{"formula": "CdPbGeO4", "sg": "Pmc21", "case": "on the lattice of CdSnGeO4", "xc": "DFT (PBEsol)", "near-Fermi-level density of states (DOS, window half-width ≈ 0.4 eV) [states/eV per atom]": 0.105}
{"formula": "InCu2Sn4", "sg": "R-3m", "case": "on the lattice of AgCu2Sn4", "xc": "SevenNet-0 (machine-learned potential)", "remark": "without LO-TO splitting", "highest phonon wavenumber at q = 0 (without LO–TO splitting) [1/cm]": 162}
{"formula": "BaCaNi2Si2", "sg": "P4mm", "xc": "HSE06 hybrid DFT", "c33 [GPa]": 28.76, "c44 [GPa]": 19.69, "Poisson's ratio (Voigt–Reuss–Hill average)": 0.211, "longitudinal sound velocity vl (polycrystalline) [km/s]": 3.695, "transverse sound velocity vt of the polycrystalline aggregate [km/s]": 2.236, "elastic Debye temperature θD [K]": 258.4}
{"formula": "RbScO2", "sg": "R-3m", "xc": "DFT (PBEsol)", "average electron effective mass [m_e]": 0.60}
{"formula": "TiTa3Nb2C6", "sg": "P3m1", "xc": "AM05", "near-Fermi-level density of states (DOS, window half-width ≈ 0.4 eV) [states/eV per atom]": 0.321}
{"formula": "InB4N5", "sg": "Imm2", "xc": "SevenNet-0 (machine-learned potential)", "ΔHf [eV/atom]": -0.61}
{"formula": "monoclinic BaBiO3", "sg": "C2/m", "case": "+2% biaxial strain in the (001) plane", "xc": "r2SCAN meta-GGA", "lowest Γ-point phonon frequency excluding acoustic modes (imaginary reported as negative) [1/cm]": 22.56}
{"formula": "H2HgF4", "sg": "C2/m", "case": "at 6 GPa", "xc": "HSE06+D3", "remark": "doubtful: two programs disagree under rVV10", "calculated band-gap energy [eV]": 4.35}
{"formula": "Mg2ZnO3", "sg": "I4/mmm", "case": "-1.2% uniaxial strain along [110]", "xc": "GW (G0W0@r²SCAN)", "calculated band-gap energy [eV]": 4.80}
{"formula": "ordered Mg0.75Zn0.25O", "sg": "R-3m", "xc": "PET-OMat-S (machine-learned potential)", "E − E(Pm-3m) [meV/atom]": 3.36}
{"formula": "Bi2In2S5O", "sg": "P1", "case": "-2.25% biaxial strain in the (010) plane, other dimensions held", "xc": "r2SCAN meta-GGA", "avg. NN distance rNN [angstrom]": 2.363, "distance from oxygen to the closest atom in its first coordination shell [angstrom]": 2.103, "longest O–neighbour distance in the first coordination sphere [angstrom]": 2.293}
{"formula": "In2Al5As5Bi2", "sg": "R3m", "xc": "PET-MAD-S 1.6 (machine-learned potential)", "remark": "without LO-TO splitting", "highest phonon wavenumber at q = 0 (without LO–TO splitting) [1/cm]": 376}
{"formula": "Sr3CaS2O2", "sg": "Cmmm", "xc": "MS-PBEl", "ΔHf [eV/atom]": -2.20}
{"formula": "La2PtAl3", "sg": "R-3m", "xc": "WC", "near-Fermi-level density of states (DOS, window half-width ≈ 0.2 eV) [states/eV per atom]": 0.552}
{"formula": "LaTi2Ga4", "sg": "I4/mmm", "xc": "HISS", "near-Fermi-level density of states (DOS, window half-width ≈ 0.2 eV) [states/eV per atom]": 0.496}
{"formula": "Zr3Ru3Ir3Al2In", "sg": "Imm2", "xc": "MACE-MPA-0 (machine-learned potential)", "ΔHf [eV/atom]": -0.72}